HNEtMe adsorbed on bare Cu(111), molecular adsorption, coverage 1.14 nm⁻²
functional: vdW-DF2
remark: the same calculation in r2SCAN+rVV10 missed its lab check
binding energy to the surface (negative if bound): -0.64 eV

AlMe3 adsorbed on hydroxylated anatase TiO2(001), with 4.7 terminal OH per nm², molecular adsorption, coverage 0.78 nm⁻²
functional: RPA+rSE@PBEsol//r2SCAN+rVV10
remark: not checked against measurements; the real surface's reconstruction is left out; counts from the monomer, though the vapour can be largely dimers; at best metastable, as a reacted form is lower in r2SCAN+rVV10
binding energy to the surface (negative if bound): -1.36 eV

SiH3(NMe2) adsorbed on amorphous SiO2 with 4.1 F per nm², coverage 0.69 per nm², intact
functional: r2SCAN+rVV10
remark: not checked against measurements; one small patch, and a learned potential made the glass; the surface is metastable, as it has a lower form
binding energy to the surface (negative if bound): -0.54 eV

NH3 adsorbed on OH-terminated Si(111), with one OH on each top Si atom, molecular adsorption, coverage 0.87 nm⁻²
functional: HSE06-D3//r2SCAN+rVV10
remark: not checked against measurements; an idealized termination
binding energy to the surface (negative if bound): -0.73 eV

CH3CH2CH2CH3/HfSi(210) adsorption system (Si-terminated surface, crystal axes chosen so that b < c < a)
functional: r2SCAN+rVV10//rev-vdW-DF2
remark: the same calculation in rev-vdW-DF2 missed its lab check
ΔE_ads (negative for stable adsorption): -0.60 eV
reaction energy of formation from gaseous CH4 and gaseous H2: 1.61 eV

AlH2Br/Mo(110)
functional: RPBE//rev-vdW-DF2
remark: the same calculation in rev-vdW-DF2 missed its lab check; some starts fell apart, so it may be short-lived
ΔE_ads (negative for stable adsorption): -2.59 eV
formation energy relative to Al(s), HBr(g) and H2(g): -2.80 eV

I atom adsorbed on the Si-terminated TaSi2(10-12) surface
functional: RPBE//rev-vdW-DF2
remark: the same calculation in rev-vdW-DF2 missed its lab check; the surface itself rearranges
ΔE_ads (negative for stable adsorption): -2.03 eV
reaction energy of formation from gaseous HI and gaseous H2: -1.00 eV

atomic F adsorbed on Si-terminated C49-TiSi2(021) (axes a < c < b)
functional: optB88-vdW//rev-vdW-DF2
remark: the same calculation in rev-vdW-DF2 missed its lab check
ΔE_ads (negative for stable adsorption): -5.19 eV
reaction energy of formation from gaseous HF and gaseous H2: -1.40 eV

atomic S adsorbed on the clean NiAl(110) surface, 1.08 adsorbates per nm²
functional: vdW-DF2
remark: the same calculation in r2SCAN+rVV10 missed its lab check
binding energy to the surface (negative if bound): -4.08 eV

tBuCOOH adsorbed on amorphous Al2O3 with 7.2 OH per nm², coverage 0.90 per nm², intact
functional: ωB97M-V//r2SCAN+rVV10
remark: not checked against measurements; one small patch, and a learned potential made the glass; the surface is metastable, as it has a lower form
binding energy to the surface (negative if bound): -1.53 eV

TiI3 on Al-terminated Al3Ti(110)
functional: rev-vdW-DF2
remark: this method missed its lab check
ΔE_ads (negative for stable adsorption): -3.04 eV
formation energy relative to Ti(s), HI(g) and H2(g): -5.44 eV

atomic N adsorbed on Si0.5Ge0.5(100)-(2×1), with one H on each dimer atom, 0.82 adsorbates per nm²
functional: HSE06-D3//r2SCAN+rVV10
remark: not checked against measurements; one random arrangement of the alloy; at best metastable, as a reacted form is lower in r2SCAN+rVV10; a bond of the surface opens
binding energy to the surface (negative if bound): -4.11 eV
E_ads (vs. ½ N2): 0.80 eV